{"compound": "MoTe2 (2H polytype, P63/mmc) containing 4.1×10²⁰ N atoms per cm³ on 1.56% of its Te lattice sites", "system": "bulk layered crystal, periodic array of neutral dopants, at the undoped r2SCAN+rVV10 lattice, no spin-orbit coupling", "method": "TASK on r2SCAN+rVV10 geometries", "remark": "not checked against measurements; its carriers are neither clearly free nor bound; the valence band edge is ill-defined", "calculated ⟨E⟩ − Ev of the minority-spin impurity band in the bandgap [eV]": 0.33, "calculated E_bottom(in-gap impurity band, minority spin) − E_VBM [eV]": 0.31, "calculated top of the minority-spin in-gap impurity band relative to the VBM [eV]": 0.34, "in-gap impurity band (IB) occupancy for minority spin [%]": 3, "projection of the spin-down (minority) in-gap impurity band onto the N atom [%]": 8, "degree of localisation of the minority-spin in-gap impurity band on the atoms neighbouring N [%]": 13}
{"compound": "Mg-doped Si3Ge (P-4m2, 2.08% of Si sites substituted, 7.5×10²⁰ cm⁻³)", "system": "ordered alloy, periodic array of neutral dopants, site beside 2 Si and 2 Ge, at the undoped r2SCAN lattice, site symmetry mm2, no spin-orbit coupling", "method": "LAK on r2SCAN geometries", "remark": "not checked against measurements; its carriers are neither clearly free nor bound; the valence band edge is ill-defined", "calculated ⟨E⟩ − Ev of the minority-spin impurity band in the bandgap [eV]": 0.21, "calculated E_bottom(in-gap impurity band, minority spin) − E_VBM [eV]": 0.03, "calculated top of the minority-spin in-gap impurity band relative to the VBM [eV]": 0.51, "in-gap impurity band (IB) occupancy for minority spin [%]": 15, "projection of the spin-down (minority) in-gap impurity band onto the Mg atom [%]": 5, "degree of localisation of the minority-spin in-gap impurity band on the atoms neighbouring Mg [%]": 37}
{"compound": "zinc-doped cubic BN (space group F-43m), 3.12% B-site substitution, 2.7×10²¹ cm⁻³", "system": "periodic array of neutral dopants, at the undoped r2SCAN lattice, no spin-orbit coupling", "method": "r²SCAN", "remark": "not checked against measurements; its carriers are neither clearly free nor bound; the valence band edge is ill-defined", "calculated ⟨E⟩ − Ev of the minority-spin impurity band in the bandgap [eV]": 0.29, "calculated E_bottom(in-gap impurity band, minority spin) − E_VBM [eV]": 0.16, "calculated top of the minority-spin in-gap impurity band relative to the VBM [eV]": 0.50, "in-gap impurity band (IB) occupancy for minority spin [%]": 53, "projection of the spin-down (minority) in-gap impurity band onto the Zn atom [%]": 18, "degree of localisation of the minority-spin in-gap impurity band on the atoms neighbouring Zn [%]": 38}
{"compound": "bulk AlP (F-43m) in which 3.12% of the aluminum sites are occupied by carbon (impurity density 7.6×10²⁰ cm⁻³)", "system": "periodic array of neutral dopants, at the undoped r2SCAN lattice, no spin-orbit coupling", "method": "TASK on r2SCAN geometries", "remark": "not checked against measurements", "calculated ⟨E⟩ − Ev of the minority-spin impurity band in the bandgap [eV]": 2.10, "calculated E_bottom(in-gap impurity band, minority spin) − E_VBM [eV]": 1.86, "calculated top of the minority-spin in-gap impurity band relative to the VBM [eV]": 2.17, "in-gap impurity band (IB) occupancy for minority spin [%]": 3, "projection of the spin-down (minority) in-gap impurity band onto the C atom [%]": 24, "degree of localisation of the minority-spin in-gap impurity band on the atoms neighbouring C [%]": 42}
{"compound": "bulk AlAs (F-43m) in which 1.56% of the aluminum sites are occupied by carbon (impurity density 3.4×10²⁰ cm⁻³)", "system": "periodic array of neutral dopants, at the undoped r2SCAN lattice, no spin-orbit coupling", "method": "LAK on r2SCAN geometries", "remark": "not checked against measurements", "calculated ⟨E⟩ − Ev of the minority-spin impurity band in the bandgap [eV]": 1.68, "calculated E_bottom(in-gap impurity band, minority spin) − E_VBM [eV]": 1.39, "calculated top of the minority-spin in-gap impurity band relative to the VBM [eV]": 1.76, "in-gap impurity band (IB) occupancy for minority spin [%]": 3, "projection of the spin-down (minority) in-gap impurity band onto the C atom [%]": 23, "degree of localisation of the minority-spin in-gap impurity band on the atoms neighbouring C [%]": 40}
{"compound": "InAlP2 (P-4m2) with O on 3.12% of the P sites (6.8×10²⁰ cm⁻³)", "system": "ordered alloy, periodic array of neutral dopants, at the undoped r2SCAN lattice, no spin-orbit coupling", "method": "r²SCAN", "remark": "not checked against measurements", "calculated ⟨E⟩ − Ev of the minority-spin impurity band in the bandgap [eV]": 1.18, "calculated E_bottom(in-gap impurity band, minority spin) − E_VBM [eV]": 1.04, "calculated top of the minority-spin in-gap impurity band relative to the VBM [eV]": 1.23, "in-gap impurity band (IB) occupancy for minority spin [%]": 0.0, "projection of the spin-down (minority) in-gap impurity band onto the O atom [%]": 11, "degree of localisation of the minority-spin in-gap impurity band on the atoms neighbouring O [%]": 43}
{"compound": "magnesium-doped cubic BN (space group F-43m), 3.12% B-site substitution, 2.7×10²¹ cm⁻³", "system": "periodic array of neutral dopants, at the undoped r2SCAN lattice, no spin-orbit coupling", "method": "TASK on r2SCAN geometries", "remark": "not checked against measurements; its carriers are neither clearly free nor bound; the valence band edge is ill-defined", "calculated ⟨E⟩ − Ev of the minority-spin impurity band in the bandgap [eV]": 0.12, "calculated E_bottom(in-gap impurity band, minority spin) − E_VBM [eV]": -0.01, "calculated top of the minority-spin in-gap impurity band relative to the VBM [eV]": 0.33, "in-gap impurity band (IB) occupancy for minority spin [%]": 55, "projection of the spin-down (minority) in-gap impurity band onto the Mg atom [%]": 4, "degree of localisation of the minority-spin in-gap impurity band on the atoms neighbouring Mg [%]": 39}
{"compound": "SiGe (F-43m) with Mg on 1.56% of the Ge sites (3.7×10²⁰ cm⁻³)", "system": "ordered alloy, periodic array of neutral dopants, at the undoped r2SCAN lattice, no spin-orbit coupling", "method": "r²SCAN", "remark": "not checked against measurements; its carriers are neither clearly free nor bound; the valence band edge is ill-defined", "calculated ⟨E⟩ − Ev of the minority-spin impurity band in the bandgap [eV]": 0.13, "calculated E_bottom(in-gap impurity band, minority spin) − E_VBM [eV]": -0.02, "calculated top of the minority-spin in-gap impurity band relative to the VBM [eV]": 0.30, "in-gap impurity band (IB) occupancy for minority spin [%]": 19, "projection of the spin-down (minority) in-gap impurity band onto the Mg atom [%]": 4, "degree of localisation of the minority-spin in-gap impurity band on the atoms neighbouring Mg [%]": 27}
{"compound": "β-Ga2O3 (C2/m) with Te on 4.17% of the Ga sites (1.6×10²¹ cm⁻³)", "system": "periodic array of neutral dopants, site beside 6 O, at the undoped r2SCAN lattice, site symmetry m, no spin-orbit coupling", "method": "r²SCAN", "remark": "not checked against measurements; another form is close in energy, and other methods may prefer it", "calculated ⟨E⟩ − Ev of the minority-spin impurity band in the bandgap [eV]": 1.27, "calculated E_bottom(in-gap impurity band, minority spin) − E_VBM [eV]": 0.99, "calculated top of the minority-spin in-gap impurity band relative to the VBM [eV]": 1.35, "in-gap impurity band (IB) occupancy for minority spin [%]": 100, "projection of the spin-down (minority) in-gap impurity band onto the Te atom [%]": 25, "degree of localisation of the minority-spin in-gap impurity band on the atoms neighbouring Te [%]": 61}
{"compound": "AlSb (F-43m) with Ge on 1.56% of the Al sites (2.7×10²⁰ cm⁻³)", "system": "periodic array of neutral dopants, at the undoped r2SCAN+rVV10 lattice, no spin-orbit coupling", "method": "TASK on r2SCAN geometries", "remark": "not checked against measurements", "calculated ⟨E⟩ − Ev of the minority-spin impurity band in the bandgap [eV]": 1.65, "calculated E_bottom(in-gap impurity band, minority spin) − E_VBM [eV]": 1.38, "calculated top of the minority-spin in-gap impurity band relative to the VBM [eV]": 1.73, "in-gap impurity band (IB) occupancy for minority spin [%]": 5, "projection of the spin-down (minority) in-gap impurity band onto the Ge atom [%]": 22, "degree of localisation of the minority-spin in-gap impurity band on the atoms neighbouring Ge [%]": 51}
{"compound": "4H polytype of SiC (P6₃mc) in which bismuth occupies 0.781% of the carbon sites (3.8×10²⁰ dopants per cm³)", "system": "periodic array of neutral dopants, site beside 4 Si (hexagonal), at the undoped r2SCAN lattice, site symmetry 3m, no spin-orbit coupling", "method": "r²SCAN", "remark": "not checked against measurements; another form is close in energy, and other methods may prefer it; its carriers are neither clearly free nor bound", "calculated ⟨E⟩ − Ev of the minority-spin impurity band in the bandgap [eV]": 0.27, "calculated E_bottom(in-gap impurity band, minority spin) − E_VBM [eV]": 0.07, "calculated top of the minority-spin in-gap impurity band relative to the VBM [eV]": 0.59, "in-gap impurity band (IB) occupancy for minority spin [%]": 100, "projection of the spin-down (minority) in-gap impurity band onto the Bi atom [%]": 26, "degree of localisation of the minority-spin in-gap impurity band on the atoms neighbouring Bi [%]": 13}